Calculated properties

Calculations on extra H atom at an interstitial site near the amorphous Y₂O₃/amorphous SiO₂ interface (amorphous SiO₂ layer, 3.9 Å away from interface 1, bonded to 1 oxygen when the charge is +1 and to 1 silicon when it is -1) with HISS (remark: one site in one model; its depth differs with its charge; the same calculation in HSE06 missed its lab check) yield a thermodynamic charge-state transition energy (+1/-1) measured from the valence band top of amorphous Y₂O₃ of 3.52 eV.